{"compound": "SnIr₄Sr₂Sb₃", "space_group": "P-4m2, tetragonal", "system": "neutral Sb_{Ir} (site 3 of 3), pure-element reservoirs, 30-atom supercell", "method": "rev-vdW-DF2", "remark": "doubtful: it includes the strain energy of another functional's geometry", "formation enthalpy [eV]": 1.72}